According to r2SCAN, against HSE06's band edges, a magnesium-on-gallium substitution (Mg_Ga) in beta-Ga2Se3 [Cc] has an EA − EV of 0.55 eV, a deepest defect level measured from the nearest band edge of 0.55 eV, a defect luminescence band maximum of 1.28 eV and a classical capture barrier height in the configuration coordinate diagram of 1.49 eV.

According to r2SCAN+rVV10, against HSE06's band edges, an aluminum-on-nickel substitution (Al_Ni) in O1-NiO2 [P-3m1] has an EA − EV of 0.31 eV, a deepest defect level measured from the nearest band edge of 0.31 eV and a defect luminescence band maximum of 1.97 eV.

At the r2SCAN, against HSE06's band edges level, V on Ga's site in CuZn2GaTe4 [I-42m] shows an EA − EV of 1.25 eV and a deepest defect level measured from the nearest band edge of 0.44 eV.

According to r2SCAN, against HSE06's band edges, a zirconium-on-arsenic substitution (Zr_As) in AsIO5 [Cc] has an EA − EV of 1.05 eV and a deepest defect level measured from the nearest band edge of 1.05 eV.

According to r2SCAN+rVV10, against HSE06's band edges, an arsenic-on-tellurium substitution (As_Te) in ordered ZnTe0.8Se0.2 [P3m1] (remark: with a trapped carrier that spread in a larger cell) has an EA − EV of 0.33 eV and a deepest defect level measured from the nearest band edge of 0.33 eV.

At the r2SCAN, against HSE06's band edges level, Ag on Mg's site in Mg2ZnS3 [Cc] shows an EA − EV of 1.58 eV.

According to a hydrogen-like model (on r2SCAN+rVV10's band mass), a phosphorus-on-tellurium substitution (P_Te) in ordered Hg0.25Zn0.75Te [Pmn2_1] (remark: a hydrogen-like estimate) has an EA − EV of 0.05 eV and a deepest defect level measured from the nearest band edge of 0.05 eV.

According to a hydrogen-like model (on r2SCAN+rVV10's band mass), Rb on Ca's site in Ca4Bi2O [I4/mmm] (remark: a hydrogen-like estimate) has an EA − EV of 0.01 eV and a deepest defect level measured from the nearest band edge of 0.01 eV.

According to r2SCAN, against HSE06's band edges, a strontium-on-lanthanum substitution (Sr_La) in Ca2LaAgF8 [I4/mmm] has an EA − EV of 2.22 eV, a deepest defect level measured from the nearest band edge of 2.22 eV, a defect luminescence band maximum of 1.65 eV and a classical capture barrier height in the configuration coordinate diagram of 0.40 eV.

At the a hydrogen-like model (on r2SCAN+rVV10's band mass) level, fluorine at an interstitial site (F_i) in AgIn3Sb2Te2 [P-4m2] (remark: a hydrogen-like estimate) shows an EA − EV of 0.04 eV and a deepest defect level measured from the nearest band edge of 0.04 eV.

At the a hydrogen-like model (on r2SCAN's band mass) level, arsenic at an interstitial site (As_i) in PbS2 [I4/mcm] (remark: a hydrogen-like estimate) shows an EA − EV of 0.00 eV and a deepest defect level measured from the nearest band edge of 0.00 eV.

According to r2SCAN+rVV10, against HSE06's band edges, an iron-on-indium substitution (Fe_In) in CuAu-ordered In0.5Ga0.5Sb [P-4m2] has an EA − EV of 0.22 eV and a deepest defect level measured from the nearest band edge of 0.18 eV.

According to r2SCAN, against HSE06's band edges, a chromium-on-aluminum substitution (Cr_Al) in chalcopyrite CuAlTe2 has an EA − EV of 0.86 eV and a deepest defect level measured from the nearest band edge of 0.86 eV.

According to r2SCAN, against HSE06's band edges, interstitial C in Ca3SiO [Pnma] has an EA − EV of 0.35 eV and a deepest defect level measured from the nearest band edge of 0.27 eV.

At the a hydrogen-like model (on r2SCAN+rVV10's band mass) level, a copper-on-antimony substitution (Cu_Sb) in BiSb7Te12 [C2/m] (remark: a hydrogen-like estimate) shows an EA − EV of 0.00 eV and a deepest defect level measured from the nearest band edge of 0.00 eV.

At the r2SCAN, against HSE06's band edges level, aluminum at an interstitial site (Al_i) in corundum-type Mg4Ta2O9 shows an EA − EV of 5.04 eV and a deepest defect level measured from the nearest band edge of 1.33 eV.